rhombohedral SnVO₂ (No. 166), bismuth incorporated on the tin sublattice (Bi_Sn), sublattice concentration 1/7; r2SCAN+rVV10 (remark: doubtful: the cells may differ in a second way, such as a distortion that only some of them made, so their differences needn't come from the stated change); substitution energy E_sub: 0.60 eV
orthorhombic GaBiO₃ (No. 62); r²SCAN (remark: doubtful); electron band mass: 0.79 mₑ
trigonal AlCr₈Ta₂Hf (No. 156), neutral chromium monovacancy (V_Cr) (site 1 of 4), 36-site supercell, all Δμ = 0 relative to the elemental phases; GGA-PBEsol; formation energy: 3.20 eV
tetragonal Zn₄Cu₃Ru (No. 123), neutral ruthenium monovacancy (V_Ru), 32-site supercell, all Δμ = 0 relative to the elemental phases; GGA-PBEsol; formation energy: 0.51 eV
monoclinic In₄Bi₃LaO₁₂ (No. 6); HSE06@PBE; theoretical VBM–CBM gap: 3.93 eV
rhombohedral ordered Rb₁.₅KLi₀.₅Bi (No. 166); mBEEF; cell volume per atom: 42.4 A^3/atom
MgYPt4Al2, (11-20) film, about 9 Å thick (on the ordered crystal's own axes); HISS; average DOS within approximately ±0.2 eV of the Fermi level: 0.335 states/eV per atom
orthorhombic ZnBeS₂ (No. 33), aluminum incorporated on the zinc sublattice (Al_Zn), sublattice concentration 1/8; DFT-LDA; theoretical largest spacing between adjacent energy levels near the Fermi level: 3.243 eV; theoretical gap between the highest occupied and lowest unoccupied levels: 0.000 eV
tetragonal Cu₃RhMg₄ (No. 123), neutral hydrogen at an interstitial site (Hᵢ), 32-atom supercell; r²SCAN; average DOS within approximately ±0.4 eV of the Fermi level: 0.362 states/eV per atom
tetragonal PdRuLaSi₂ (No. 119); PET-MAD-S 1.6 (machine-learned potential); cell volume per atom: 17.9 A^3/atom
Fe7Co (I4/mmm), Ni substituting for Fe (site 1 of 3), 1 in 28; BEEF-vdW; average DOS within approximately ±0.4 eV of the Fermi level: 0.795 states/eV per atom; spin polarization ratio near the Fermi energy: 1.75 %; net μ_spin per cell: 73.33 μB; maximum local spin moment: 2.538 μB
tetragonal Ga₂CuTe₄ (No. 111), neutral gallium-on-copper antisite defect (Ga_Cu), 28-site supercell, all Δμ = 0 relative to the elemental phases; PET-MAD-S 1.6 (machine-learned potential); formation energy: -1.19 eV
TiCr2Te6 (C2/m); r2SCAN+rVV10; average DOS within approximately ±0.4 eV of the Fermi level: 0.387 states/eV per atom; spin polarization ratio near the Fermi energy: 22.69 %; maximum local spin moment: 3.149 μB
trigonal AlWV (11-20) (No. 156), 6.5 Å thick film; GGA-PBEsol; average DOS within approximately ±0.2 eV of the Fermi level: 1.002 states/eV per atom
tetragonal PdYCa₂Sr (No. 123), neutral calcium monovacancy (V_Ca) (site 2 of 2), 30-atom supercell; r2SCAN+SOC; average DOS within approximately ±0.4 eV of the Fermi level: 0.897 states/eV per atom
triclinic CsH₂N (No. 1), neutral cesium monovacancy (V_Cs), 52-atom supercell; r²SCAN; net μ_spin per cell: 1 μB
monoclinic CdAg₄Ge₂S₇ (No. 9), bromine incorporated on the sulfur sublattice (Br_S) (site 6 of 7), sublattice concentration 1/14; HSE; a-axis lattice constant: 17.71 Å; b: 6.978 Å; unit cell dimension c: 10.75 Å; average of the 4 shortest interatomic distances from the doping site: 2.857 Å; ΔV/V (per-atom volumes): 2.578 %
triclinic ordered In₀.₅Ga₀.₅S₀.₁₂₅Se₀.₈₇₅ (No. 1), neutral sulfur-on-selenium antisite defect (S_Se) (site 1 of 7), 32-atom supercell; r2SCAN+rVV10; theoretical largest spacing between adjacent energy levels near the Fermi level: 0.937 eV; theoretical gap between the highest occupied and lowest unoccupied levels: 0.937 eV
trigonal Cd₂RaAs₂ (No. 164); SCAN0; theoretical VBM–CBM gap: 1.52 eV
tetragonal Ag₂SiAs₂ (110) (No. 122), 12.0 Å thick film; HSE; electron affinity χ: 3.81 eV
cubic AgAt (silver astatide) (No. 216), (110) facet, 11.7 Å thick film; WC (remark: doubtful: it includes the strain energy of another functional's geometry); surface energy σ: 0.08 J/m²
monoclinic BiCuBaTe₃ (010) (No. 11), 4.4 Å thick film; HSE; surface energy σ: 0.28 J/m²
Pt2STe3 (C2/m); DFT-LDA; average DOS within approximately ±0.4 eV of the Fermi level: 0.293 states/eV per atom
tetragonal MnNb₂Si₂ (No. 127), antimony incorporated on the silicon sublattice (Sb_Si), sublattice concentration 1/12; HSE12s (remark: not the ground state); average DOS within approximately ±0.4 eV of the Fermi level: 0.344 states/eV per atom; spin polarization ratio near the Fermi energy: 56.90 %; net μ_spin per cell: 20.27 μB; maximum local spin moment: 4.197 μB
V4NiGa (Cmmm), (010) surface, 12.4 Å film; HSE12; electron work function: 4.55 eV
monoclinic Sn₂Au₉Ca₃ (No. 12), zirconium incorporated on the calcium sublattice (Zr_Ca) (18-fold site), sublattice concentration 1/6; MACE-MPA-0 (machine-learned potential); substitution energy E_sub: 0.58 eV
monoclinic AgCu₇Sr₂As₄ (No. 9), distant pair; DFT-LDA (remark: doubtful: it includes the strain energy of another functional's geometry); defect pairing energy (negative when pairing is favourable): 0.038 eV
monoclinic Ti₄HfC₂N₃ (No. 12); GGA-PBEsol; average DOS within approximately ±0.4 eV of the Fermi level: 0.323 states/eV per atom
tetragonal Al₂BAs₃ (100) (No. 119), 7.5 Å thick film; SCAN+rVV10; ionization energy: 5.02 eV
tetragonal Ge₃Si₂C (100) (No. 119), H-passivated thin film, t = 3.7 Å; DFT-LDA (remark: doubtful: it includes the strain energy of another functional's geometry); E_surf with the bulk solid and H₂ molecules as reference states: -0.148 J/m²
tetragonal Co₃Mn (100) (No. 139), 3.5 Å thick film; HSEsol; electron work function: 4.01 eV
monoclinic Mn₃Cr₃O₈ (No. 12), neutral chromium monovacancy (V_Cr) (site 2 of 2), 28-atom supercell; r2SCANh (remark: not the ground state; doubtful); theoretical largest spacing between adjacent energy levels near the Fermi level: 0.689 eV; theoretical gap between the highest occupied and lowest unoccupied levels: 0.689 eV